Calculated properties

| formula | space group | case | method | remark | result |
|---|---|---|---|---|---|
| zinc-blende GaP | F-43m | complex of a missing Ga atom and Si substituting for Ga (v_Ga–Si_Ga), charge -1, spin 1/2, about C1 symmetry, nucleus: P with 4 Ga at 2.36 to 2.40 Å, 3.84 Å from the atom with the most spin | r2SCAN on HSE06 geometries | the isotropic part lacks core polarization | ³¹P isotropic hyperfine interaction a_iso 50.3 MHz; b(³¹P) (A∥ = a + 2b) 17.6 MHz |
| hexagonal TaN | P-6m2 | Pt solute, rich limits from the elemental reference phases or the onset of spontaneous vacancy formation, neglecting secondary compound phases | optB86b-vdW on r2SCAN geometries | not checked against measurements; this route is in doubt | equilibrium interstitial diffusion activation energy Q in the Ta-rich limit, measured from its lowest-energy site 10.01 eV; equilibrium interstitial diffusion activation energy Q in the N-rich limit, measured from its lowest-energy site 12.67 eV |
| low quartz (SiO₂) | - | complex of Ge substituting for Si and F substituting for O (Ge_Si–F_O), lowest-energy configuration for each charge state | DFT-r2SCAN | its two charges lie on unlike sites or axes; not checked against measurements | acceptor ionization energy (0/-1) 3.83 eV; pressure coefficient of ε(0/-1) − E_V -81 meV/GPa; pressure coefficient of E_C − ε(0/-1) 174 meV/GPa |
| monoclinic HfO₂ | - | complex of W substituting for Hf and Si substituting for Hf (W_Hf–Si_Hf), spin state with total moment 2 μB for defect charge 0 and 1 μB for defect charge -1, metastable form of the defect at charge -1 | HSE06 + one-dimensional multiphonon theory | near or past the s-wave limit, so it only shows fast capture; such values missed their lab check badly, and real capture can be far faster | direct nonradiative multiphonon electron capture cross section at T = 300 K, initial charge state 0 1e-13 cm²; direct nonradiative multiphonon electron capture cross section at T = 150 K, initial charge state 0 1.6e-13 cm²; direct nonradiative multiphonon electron capture cross section at T = 450 K, initial charge state 0 7.6e-14 cm²; C_n (300 K, direct multiphonon capture, defect charge q = 0 before capture) 9.5e-07 cm³/s; local Arrhenius activation energy of the electron-capture cross-section σ_n at about 300 K, trap charge 0 before capture -0.02 eV |
| Ru(η5-C5H5)2 adsorbed on clean Rh(111) | - | coverage 1.01 per nm², reacted: split into RuC5H5 (on Rh) and C5H5 (on Rh), 5 Ru-C bonds opened | vdW-DF2 | the same calculation in r2SCAN+rVV10 missed its lab check; other products may be lower | E_ads for reactive adsorption from the gas phase (negative if exothermic) -1.74 eV |
| B1 MgO | - | Ni substituting for Mg (Ni_Mg), charge -1, spin 1/2, about D2h symmetry | DFT-HSE06 | - | net spin magnetization summed over all Mg sites -0.01 electrons; net spin magnetization summed over all Ni sites 0.95 electrons; net spin magnetization summed over all O sites 0.06 electrons |
| Ge(111), with one Br on each top Ge atom | - | etch step (*Ge)3GeBr + NH3(g) → (*Ge)3Ge(NH2) + HBr(g) (NH3 replacing Br), 1.25 nm² cell | rev-vdW-DF2//r2SCAN+rVV10 | not checked against measurements | E_ads before reaction (negative = bound) -0.14 eV |
| anatase TiO₂ | I4₁/amd | N substituting for O (N_O), spin state with total moment 1 μB for defect charge +4 and 2 μB for defect charge +3, metastable form of the defect at charge +4 | DD-r2SCAN | it has rearranged away from the named sites; one charge is never the lowest (negative U); one vibration describes it poorly; from an extrapolated curve; such values missed their lab check | HR factor, q = +3, starting at the q = +4 geometry 98 |
| reaction Al(CH3)(Cp)* → Al(CH3)* + (Cp)* on Al/Cu-terminated θ-CuAl2(101) | - | - | r2SCAN+rVV10//rev-vdW-DF2 | this method puts whole depositions too far uphill | energy change of the surface reaction, each species adsorbed on its own -0.13 eV |
| tetragonal Ru₂Al₃ | I4/mmm | La diffusion by exchange with a vacancy, Al-site species + V_Al pair, chemical-potential range cut off by elemental precipitation or spontaneous vacancies, stability against other compounds not imposed | PBEsol on r2SCAN geometries | the same calculation in r2SCAN missed its lab check; diffusion in real samples may be far faster | E_a for diffusion, equilibrium c_v, Ru-rich 2.97 eV; E_a for diffusion, equilibrium c_v, Al-rich 4.08 eV |
| aqueous Si(CH₃)(OH)₂-NHSiH₃ + H₂PO₄⁻ reaction (Si–N cleavage, SiCN cluster model) | - | microsolvated by 3 extra waters, 1 mol/L etchant, associative route | r2SCAN-D4/SMD//B3LYP-D4 | this method missed its lab check; the change with temperature is unreliable; ωB97M-V's Si-N barriers are far below those from measured etch rates | log10 of the Eyring rate constant per bond (s⁻¹) at 80 °C and 1 M etchant 2.7; log10 of the Eyring rate constant per bond (s⁻¹) at 160 °C and 1 M etchant 2.5 |
| cubic ordered Mg₀.₁₂₅Zn₀.₈₇₅Se | F-43m | P substituting for Zn (P_Zn), ordered alloy, 24g site, 4 Se nearest neighbours at a mean 2.46 Å, under the growth conditions most favourable to the defect, Δμ_P = 0 eV, Δμ_Zn = -1.35 eV | r2SCAN with HSE06 band edges | an unsure finite-size correction; not checked against measurements | E_form at the VBM (q = +3) 0.42 eV |
| alpha-Al2O3 | R-3c | Mg on Al's site next to Zn on Al's site, charge +1, spin 3/2, about C1 symmetry, nucleus: O with 3 Al at 1.87 to 2.06 Å and 1 Mg at 2.33 Å, with the most spin | DD-PBE0 on HSE06 geometries | - | ¹⁷O isotropic hyperfine coupling constant -18.8 MHz; ¹⁷O anisotropic hfi parameter (A∥ − a)/2 -40.0 MHz; ¹⁷O quadrupole coupling constant -13.4 MHz; integrated spin magnetization in the atom's Voronoi volume 0.774 electrons |
| bare Si(100)-p(2×2) surface with asymmetric dimers | - | one impact of a neutral 35 eV Ar atom, perpendicular incidence, impact site 0.1 Å from the centre of the largest hollow among the top atoms, path missing Si (1.4 Å below the top) by 2.00 Å and Si (2.7 Å below the top) by 0.10 Å, slab temperature 0 K, at the time of peak projectile force | PBEsol on r2SCAN geometries | not checked against measurements; one trajectory, not a mean | E_pot − E_pot(slab at rest, projectile at ∞) 16.87 eV |
| solid Cr(CH2tBu)4 (CH2tBu has SMILES CC(C)(C)[CH2-]) | - | molecular crystal, space group Pbca, 8 formula units per primitive cell, an ordered model of a disordered crystal | r2SCAN+rVV10//rev-vdW-DF2 | the same calculation in rev-vdW-DF2 missed its lab check on differences between like compounds | sublimation energy excluding zero-point and thermal contributions 111.4 kJ/mol; subl. enthalpy (298 K, ΔE_static − 2RT approximation) 106.4 kJ/mol |
| MgZnO2 (Pmc21) with Al on 3.12% of the Zn sites (6.6×10²⁰ cm⁻³) | - | ordered alloy, periodic array of neutral dopants, at the undoped r2SCAN lattice | DFT-r2SCAN | the same calculation in HSE06 missed its lab check | spin–orbit coupling (SOC) correction to the optical mass for rigid-band filling of the pure host to the same electron density 0.0 % |